Computed values

Li2ZrF6 [Fddd] by DFT (r2SCAN) => formation energy -3.64 eV/atom
NaPd₂H₂ [#164] by DFT-PBEsol => formation energy -0.22 eV/atom